Ga3Al2NP4 (R3m), (11-20) surface, 3.7 Å film
functional: PBEsol
E_surf: 0.56 J/m²

MoWO4Cl4 (Pm)
functional: HSE06@PBE
calculated energy gap: 3.37 eV

CGe2Si(11-20) surface (#160), thickness t = 3.5 Å
functional: PBE
ionization potential: 4.84 eV

Al3AsNP(11-20) surface (#156), thickness t = 5.5 Å
functional: HSEsol
calculated lowest direct bandgap: 1.430 eV

Zr3NbN4 (Cmmm), neutral N vacancy (next to 1 Nb and 5 Zr), 32-atom cell, from the pure elements
functional: r2SCAN+rVV10
remark: doubtful: it includes the strain energy of another functional's geometry
defect formation energy: 3.39 eV

NiO (R-3m), N substituting for O, 1 in 14
functional: PBEsol
lattice parameter along the a axis: 2.917 Å
length of lattice vector c: 7.072 Å
avg. dopant–NN distance (6 neighbors): 1.945 Å
relative variation of the volume per atom: -0.615 %

HfSnTe4 (hafnium tin telluride) (#74)
functional: PBEsol
DOS near EF (about ±0.4 eV): 0.503 states/eV per atom

rock-salt tantalum carbide(001) surface, thickness t = 4.5 Å
functional: RPBE
E_surf: 1.52 J/m²
observed: TaC (phase not stated): mean surface energy 1.29 J/m² (1373 K)

CaPdBr6 (R-3), Pt substituting for Pd, 1 in 4
functional: r2SCAN
remark: doubtful: it includes the strain energy of another functional's geometry
substitutional energy: -0.36 eV

GaAlO3 (gallium aluminum oxide) (#8), N atom occupying an O lattice site (next to 1 Al and 2 Ga), 1 out of 18
functional: PBE
total spin magnetic moment of the cell: 1 μ_B
largest atomic spin magnetic moment: 0.546 μ_B

BaSSe (#9)
functional: PBE+D3
calculated energy gap: 0.97 eV

stishovite (silica), (100)-oriented surface, thickness t = 10.5 Å
functional: PBEsol
electron affinity: 3.99 eV
observed: SiO2 (phase not stated): electron affinity 0.9 eV

LuScSi2O7 (C2)
functional: PBE
average volume per atom: 12.2 Å³/atom

InGa2Al2Sb5 (R3m), (11-20) surface, 4.5 Å film
functional: PBE+D3
calculated energy gap: 1.26 eV

intermetallic NiAg3Cu4 (#8)
functional: PBEsol
lattice parameter along the a axis: 4.669 Å
lattice parameter b: 2.678 Å
length of lattice vector c: 17.17 Å
crystal density: 9.888 g/cc
avg. NN distance rNN: 2.552 Å
mean separation ⟨d⟩ between nickel and its 12 closest neighbors: 2.624 Å

SeTeZn2(11-20) surface (#160), thickness t = 8.3 Å
functional: HSE06
calculated energy gap: 2.68 eV
observed: bulk ZnSe0.5Te0.5 (alloy, F-43m): band gap 2.12 eV